Simulation summary

[transition-state theory on r2SCAN+rVV10] amorphous SiO2 with 4.1 OH per nm², reaction O-H* + HfCp2Me2 → O-Hf(C5H5)2Me* + CH4 (HfCp2Me2 = bis(cyclopentadienyl)dimethylhafnium) at a full inhibitor layer of butylphosphonic acid (bound by BuPO3H2 + OH* → PC4H10O3* + H2O; 3.4 per nm²), less one molecule per cell,, 1.45 nm² cell, gas at 10 Pa (remark: not checked against measurements; a higher saddle may lie on the way; a spectator ligand has slipped on or left its metal; one patch of a glass that a learned potential made; the slab has a lower form; with estimated vibrations): log10 of the net turnover frequency in s⁻¹ at 150 °C, neglecting competing reactions = -4.6, log10 of the net turnover frequency in s⁻¹ at 250 °C, neglecting competing reactions = -4.4, log10 of the net turnover frequency in s⁻¹ at 350 °C, neglecting competing reactions = -4.3